{"formula": "Sr₂CuAu₄Si₃", "sg": "P-4m2", "xc": "r²SCAN", "bare intraband plasma frequency ħω_p [eV]": 4.64, "minimum Drude plasma frequency over polarization directions [eV]": 3.45, "ħω of the lowest plasmon [eV]": 13.08, "plasmonic quality factor −ε1/ε2 at 633 nm": 0.10, "percentage of solar radiation absorbed by an opaque slab [%]": 41, "daylight transmittance of a 10 nm film [%]": 29}
{"formula": "Nb₂RhIr₃", "sg": "Cmmm", "xc": "r²SCAN", "bare intraband plasma frequency ħω_p [eV]": 4.13, "minimum Drude plasma frequency over polarization directions [eV]": 3.13, "percentage of solar radiation absorbed by an opaque slab [%]": 38, "daylight transmittance of a 10 nm film [%]": 10, "hyperbolic window width [eV]": 0.00, "mean ε2 over 800–2500 nm (interband only, no Drude term)": 41}
{"formula": "CaCu₄P₂", "sg": "P4₂/mnm", "xc": "r²SCAN", "bare intraband plasma frequency ħω_p [eV]": 3.10, "minimum Drude plasma frequency over polarization directions [eV]": 2.55, "ħω of the lowest plasmon [eV]": 16.63, "percentage of solar radiation absorbed by an opaque slab [%]": 53, "daylight transmittance of a 10 nm film [%]": 26, "hyperbolic window width [eV]": 0.03}
{"formula": "MgAu₅In₂", "sg": "I4/mmm", "xc": "r²SCAN", "bare intraband plasma frequency ħω_p [eV]": 7.52, "minimum Drude plasma frequency over polarization directions [eV]": 6.65, "plasmonic quality factor −ε1/ε2 at 633 nm": 1.3, "percentage of solar radiation absorbed by an opaque slab [%]": 19, "daylight transmittance of a 10 nm film [%]": 22, "hyperbolic window width [eV]": 0.00}
{"formula": "Sc2PtAu", "sg": "Fm-3m", "xc": "r²SCAN", "bare intraband plasma frequency ħω_p [eV]": 6.17, "ħω of the lowest plasmon [eV]": 11.85, "plasmonic quality factor −ε1/ε2 at 633 nm": 0.89, "percentage of solar radiation absorbed by an opaque slab [%]": 37, "daylight transmittance of a 10 nm film [%]": 64, "mean ε2 over 800–2500 nm (interband only, no Drude term)": 12}
{"formula": "Fe₄Pt₅", "sg": "I4/mmm", "xc": "r²SCAN", "bare intraband plasma frequency ħω_p [eV]": 5.33, "minimum Drude plasma frequency over polarization directions [eV]": 5.20, "plasmonic quality factor −ε1/ε2 at 633 nm": 0.17, "percentage of solar radiation absorbed by an opaque slab [%]": 35, "daylight transmittance of a 10 nm film [%]": 15, "hyperbolic window width [eV]": 0.00}
{"formula": "PdInBi", "sg": "F-43m", "xc": "r²SCAN", "bare intraband plasma frequency ħω_p [eV]": 6.02, "ħω of the lowest plasmon [eV]": 11.82, "plasmonic quality factor −ε1/ε2 at 633 nm": 0.49, "percentage of solar radiation absorbed by an opaque slab [%]": 33, "daylight transmittance of a 10 nm film [%]": 22, "mean ε2 over 800–2500 nm (interband only, no Drude term)": 32}
{"formula": "Fe₆RhPd", "sg": "Cmmm", "xc": "r²SCAN", "bare intraband plasma frequency ħω_p [eV]": 5.37, "minimum Drude plasma frequency over polarization directions [eV]": 5.30, "plasmonic quality factor −ε1/ε2 at 633 nm": 0.32, "percentage of solar radiation absorbed by an opaque slab [%]": 36, "daylight transmittance of a 10 nm film [%]": 24, "hyperbolic window width [eV]": 0.00}
{"formula": "Ti₂Pd₂Sn", "sg": "R-3m", "xc": "r²SCAN", "bare intraband plasma frequency ħω_p [eV]": 2.82, "minimum Drude plasma frequency over polarization directions [eV]": 2.33, "ħω of the lowest plasmon [eV]": 13.56, "percentage of solar radiation absorbed by an opaque slab [%]": 46, "daylight transmittance of a 10 nm film [%]": 19, "hyperbolic window width [eV]": 0.00}
{"formula": "YRh₃H₆", "sg": "R32", "xc": "r²SCAN", "bare intraband plasma frequency ħω_p [eV]": 4.72, "plasmonic quality factor −ε1/ε2 at 633 nm": 0.12, "percentage of solar radiation absorbed by an opaque slab [%]": 48, "daylight transmittance of a 10 nm film [%]": 38, "mean ε2 over 800–2500 nm (interband only, no Drude term)": 19}
{"formula": "V4InAl", "sg": "P4/mmm", "xc": "r²SCAN", "bare intraband plasma frequency ħω_p [eV]": 2.89, "minimum Drude plasma frequency over polarization directions [eV]": 0.89, "ħω of the lowest plasmon [eV]": 17.54, "percentage of solar radiation absorbed by an opaque slab [%]": 46, "daylight transmittance of a 10 nm film [%]": 17, "hyperbolic window width [eV]": 0.06}
{"formula": "SbTeSe3", "sg": "P21/m", "xc": "r2SCAN+rVV10", "bare intraband plasma frequency ħω_p [eV]": 2.88, "minimum Drude plasma frequency over polarization directions [eV]": 1.43, "ħω of the lowest plasmon [eV]": 7.45, "percentage of solar radiation absorbed by an opaque slab [%]": 51, "daylight transmittance of a 10 nm film [%]": 40, "hyperbolic window width [eV]": 0.00}
{"formula": "Y4As2PTe", "sg": "P2/m", "xc": "r2SCAN+rVV10", "bare intraband plasma frequency ħω_p [eV]": 3.80, "minimum Drude plasma frequency over polarization directions [eV]": 3.69, "ħω of the lowest plasmon [eV]": 1.12, "spectral width of the transmission window above the plasmon [eV]": 0.31, "percentage of solar radiation absorbed by an opaque slab [%]": 63, "daylight transmittance of a 10 nm film [%]": 48}
{"formula": "Zr2CS MAX phase", "sg": "P63/mmc", "xc": "r²SCAN", "bare intraband plasma frequency ħω_p [eV]": 3.27, "minimum Drude plasma frequency over polarization directions [eV]": 2.42, "ħω of the lowest plasmon [eV]": 20.86, "percentage of solar radiation absorbed by an opaque slab [%]": 47, "daylight transmittance of a 10 nm film [%]": 40, "hyperbolic window width [eV]": 0.00}
{"formula": "MgPtAs", "sg": "F-43m", "xc": "r²SCAN", "bare intraband plasma frequency ħω_p [eV]": 5.94, "ħω of the lowest plasmon [eV]": 16.78, "plasmonic quality factor −ε1/ε2 at 633 nm": 0.26, "percentage of solar radiation absorbed by an opaque slab [%]": 46, "daylight transmittance of a 10 nm film [%]": 53, "mean ε2 over 800–2500 nm (interband only, no Drude term)": 7.4}
{"formula": "Nb₂Ru₅GeB₂", "sg": "P4/mbm", "xc": "r²SCAN", "bare intraband plasma frequency ħω_p [eV]": 3.41, "minimum Drude plasma frequency over polarization directions [eV]": 1.56, "ħω of the lowest plasmon [eV]": 14.72, "percentage of solar radiation absorbed by an opaque slab [%]": 46, "daylight transmittance of a 10 nm film [%]": 14, "hyperbolic window width [eV]": 0.07}
{"formula": "Ca₂Pd₃AgGe₄", "sg": "P-4m2", "xc": "r²SCAN", "bare intraband plasma frequency ħω_p [eV]": 5.26, "minimum Drude plasma frequency over polarization directions [eV]": 3.87, "ħω of the lowest plasmon [eV]": 12.94, "plasmonic quality factor −ε1/ε2 at 633 nm": 1.3, "percentage of solar radiation absorbed by an opaque slab [%]": 30, "daylight transmittance of a 10 nm film [%]": 43}
{"formula": "Pd8Ga2Al", "sg": "C2/m", "xc": "r²SCAN", "bare intraband plasma frequency ħω_p [eV]": 4.99, "minimum Drude plasma frequency over polarization directions [eV]": 4.83, "plasmonic quality factor −ε1/ε2 at 633 nm": 0.38, "percentage of solar radiation absorbed by an opaque slab [%]": 35, "daylight transmittance of a 10 nm film [%]": 28, "hyperbolic window width [eV]": 0.00}
{"formula": "Sc₈Ru₂Ga", "sg": "Imm2", "xc": "r²SCAN", "bare intraband plasma frequency ħω_p [eV]": 1.67, "minimum Drude plasma frequency over polarization directions [eV]": 1.09, "ħω of the lowest plasmon [eV]": 12.99, "percentage of solar radiation absorbed by an opaque slab [%]": 47, "daylight transmittance of a 10 nm film [%]": 22, "hyperbolic window width [eV]": 0.00}
{"formula": "NbFe4Pd", "sg": "F-43m", "xc": "r²SCAN", "bare intraband plasma frequency ħω_p [eV]": 2.81, "ħω of the lowest plasmon [eV]": 9.56, "plasmonic quality factor −ε1/ε2 at 633 nm": 0.03, "percentage of solar radiation absorbed by an opaque slab [%]": 38, "daylight transmittance of a 10 nm film [%]": 18, "mean ε2 over 800–2500 nm (interband only, no Drude term)": 60}
{"formula": "TiNb₂Ge₂", "sg": "P4/mbm", "xc": "r²SCAN", "bare intraband plasma frequency ħω_p [eV]": 2.29, "minimum Drude plasma frequency over polarization directions [eV]": 2.15, "ħω of the lowest plasmon [eV]": 19.30, "plasmonic quality factor −ε1/ε2 at 633 nm": 0.02, "percentage of solar radiation absorbed by an opaque slab [%]": 44, "daylight transmittance of a 10 nm film [%]": 26}
{"formula": "Sc₂Pt₂Si₃", "sg": "Cmcm", "xc": "r²SCAN", "bare intraband plasma frequency ħω_p [eV]": 2.54, "minimum Drude plasma frequency over polarization directions [eV]": 1.90, "ħω of the lowest plasmon [eV]": 18.59, "percentage of solar radiation absorbed by an opaque slab [%]": 50, "daylight transmittance of a 10 nm film [%]": 24, "hyperbolic window width [eV]": 0.00}
{"formula": "In14GaBi", "sg": "P4/mmm", "xc": "r²SCAN", "bare intraband plasma frequency ħω_p [eV]": 7.41, "minimum Drude plasma frequency over polarization directions [eV]": 7.23, "ħω of the lowest plasmon [eV]": 11.19, "plasmonic quality factor −ε1/ε2 at 633 nm": 1.9, "percentage of solar radiation absorbed by an opaque slab [%]": 11, "daylight transmittance of a 10 nm film [%]": 14}
{"formula": "NbCuGe", "sg": "P4/nmm", "xc": "r²SCAN", "bare intraband plasma frequency ħω_p [eV]": 2.54, "minimum Drude plasma frequency over polarization directions [eV]": 2.47, "ħω of the lowest plasmon [eV]": 19.49, "percentage of solar radiation absorbed by an opaque slab [%]": 44, "daylight transmittance of a 10 nm film [%]": 22, "hyperbolic window width [eV]": 0.00}
{"formula": "Sc₂RhGa₃", "sg": "Fmmm", "xc": "r²SCAN", "bare intraband plasma frequency ħω_p [eV]": 4.04, "minimum Drude plasma frequency over polarization directions [eV]": 3.30, "ħω of the lowest plasmon [eV]": 13.98, "plasmonic quality factor −ε1/ε2 at 633 nm": 0.01, "percentage of solar radiation absorbed by an opaque slab [%]": 43, "daylight transmittance of a 10 nm film [%]": 25}
{"formula": "Li₄RhIrGa₂", "sg": "P-4m2", "xc": "r²SCAN", "bare intraband plasma frequency ħω_p [eV]": 6.10, "minimum Drude plasma frequency over polarization directions [eV]": 5.92, "ħω of the lowest plasmon [eV]": 5.87, "plasmonic quality factor −ε1/ε2 at 633 nm": 0.66, "percentage of solar radiation absorbed by an opaque slab [%]": 29, "daylight transmittance of a 10 nm film [%]": 30}
{"formula": "Ho₃Os₄Si₁₃", "sg": "Pm-3n", "xc": "r²SCAN", "bare intraband plasma frequency ħω_p [eV]": 1.91, "ħω of the lowest plasmon [eV]": 19.35, "percentage of solar radiation absorbed by an opaque slab [%]": 53, "daylight transmittance of a 10 nm film [%]": 23, "mean ε2 over 800–2500 nm (interband only, no Drude term)": 21}
{"formula": "Mg₄IrPdSi₂", "sg": "P-6m2", "xc": "r²SCAN", "bare intraband plasma frequency ħω_p [eV]": 4.89, "minimum Drude plasma frequency over polarization directions [eV]": 0.68, "ħω of the lowest plasmon [eV]": 16.57, "percentage of solar radiation absorbed by an opaque slab [%]": 47, "daylight transmittance of a 10 nm film [%]": 32, "hyperbolic window width [eV]": 0.77}
{"formula": "Rh₅Ga₂Ge", "sg": "Pbam", "xc": "r²SCAN", "bare intraband plasma frequency ħω_p [eV]": 2.54, "minimum Drude plasma frequency over polarization directions [eV]": 2.10, "ħω of the lowest plasmon [eV]": 20.21, "plasmonic quality factor −ε1/ε2 at 633 nm": 0.02, "percentage of solar radiation absorbed by an opaque slab [%]": 39, "daylight transmittance of a 10 nm film [%]": 16}
{"formula": "CoPtSn₄", "sg": "R-3m", "xc": "r²SCAN", "bare intraband plasma frequency ħω_p [eV]": 4.92, "minimum Drude plasma frequency over polarization directions [eV]": 4.78, "ħω of the lowest plasmon [eV]": 14.90, "percentage of solar radiation absorbed by an opaque slab [%]": 43, "daylight transmittance of a 10 nm film [%]": 21, "hyperbolic window width [eV]": 0.00}
{"formula": "Pd₈AgGe₂", "sg": "Immm", "xc": "r²SCAN", "bare intraband plasma frequency ħω_p [eV]": 4.38, "minimum Drude plasma frequency over polarization directions [eV]": 4.14, "plasmonic quality factor −ε1/ε2 at 633 nm": 0.52, "percentage of solar radiation absorbed by an opaque slab [%]": 35, "daylight transmittance of a 10 nm film [%]": 26, "hyperbolic window width [eV]": 0.00}
{"formula": "Ta2IrB2", "sg": "Immm", "xc": "r²SCAN", "bare intraband plasma frequency ħω_p [eV]": 4.56, "minimum Drude plasma frequency over polarization directions [eV]": 3.88, "percentage of solar radiation absorbed by an opaque slab [%]": 41, "daylight transmittance of a 10 nm film [%]": 20, "hyperbolic window width [eV]": 0.00, "mean ε2 over 800–2500 nm (interband only, no Drude term)": 42}